Simulation summary

When Sc substituting for Ti in TiPd2Au4 (C2/m, no. 12) (substitution level 1/4) is calculated with MS-PBEl (remark: doubtful: it includes the strain energy of another functional's geometry), the energy of substitution is -0.8 eV.

When FeCo4 (P-3m1, no. 164) is calculated with PBEsol+DMFT, the largest screened d-shell local moment in the paramagnetic phase is 1.235 μ_B, the largest unscreened (instantaneous) d-shell local moment is 2.165 μ_B and the quasiparticle mass enhancement is 2.067.

We ran MACE-MPA-0 (machine-learned potential) on BaSr3Cu2Si4O14 (Cm, no. 8) and found that its transverse wave speed cT in a polycrystalline solid is 3.016 km/s and its ΘD (elastic) is 409.5 K.

When Rh4Cu (R-3m, no. 166) is calculated with HSE (remark: doubtful: it includes the strain energy of another functional's geometry), the E_form is 0.0 eV/atom.

When the (110) surface plane of HfTiMoPd (P4mm, no. 99) (t_film = 6.8 Å) is calculated with mBEEF, the vacuum work function is 4.2 eV.

When Cs2AuMnBr6 (I4/mmm, no. 139) is calculated with HLE16 (remark: doubtful: the gap is so narrow that the bands may be inverted), the direction-averaged hole mass mh (harmonic mean) is 0.379 m0.

We ran r²SCAN on the (010) surface plane of Cs2TiF4Cl2 (C2/m, no. 12) (t_film = 3.4 Å) and found that its ionization potential is 7.2 eV.

We ran GGA-PBEsol on the (100) surface of Sr2PtZn (P21/m) (11.5 Å film) and found that its vacuum work function is 3.1 eV.

When GdAlH6 (R-3m, no. 166) is calculated with HSE, the net magnetization is 0.9 μB/atom.

We ran r²SCAN on Pd2Au8Al (C2/m, no. 12) and found that its E_form is -0.1 eV/atom.

When the (101) surface plane of NiAu (P4/nmm, no. 129) (t_film = 10.4 Å) is calculated with PBEsol+DMFT, the calculated band gap is 0.0 eV.

We ran SevenNet-0 (machine-learned potential) on the (10-11) surface plane of TiCo6Sn6 (P6/mmm, no. 191) (t_film = 4.0 Å) and found that its surface energy is 1.0 J/m².